{"formula": "5-atom Pd nanocluster on a bare rutile TiO2(110) support", "case": "lowest heaped or upright form", "xc": "r²SCAN+rVV10", "remark": "depends on the slab's thickness", "shortest Pd-Pd distance within the cluster [Å]": 2.53, "shortest distance to a surface O atom [Å]": 2.15, "net Bader charge on the cluster [e]": 0.56, "net Hirshfeld spin moment on the cluster [μB]": 2.0, "adhesion energy against the free cluster frozen in this shape (positive if bound) [eV]": 5.24}